monoclinic Mg12S10TeSe (C2); r²SCAN (remark: doubtful); direction-averaged hole mass mh (harmonic mean): 0.980 mₑ
cubic LaScGa2 (Fm-3m), (110) face, d_slab = 10.0 Å; HSE06; work function Φ: 3.31 eV
AlB2-type vanadium diboride (P6/mmm), Al substituting for vanadium (Al_V), 1 of 8 replaced; LDA; average DOS within approximately ±0.4 eV of the Fermi level: 0.400 states/eV per atom
CuNi2GeO6 (R3), neutral O vacancy (site 2 of 2), 40-atom cell; HSE06; total spin moment ms of the cell: 14 μB; highest spin magnetic moment among all atomic sites: 1.646 μB